GGA-PBE predicts that the (11-20) face of VNbN2 (vanadium niobium nitride) (space group #156) (slab thickness = 4.7 Å) has a work function φ of 3.57 eV.
GGA-PBE predicts that the (10-10) face of HfZr2N3 (hafnium zirconium nitride) (space group #164) (slab thickness = 11.1 Å) has a work function φ of 3.30 eV.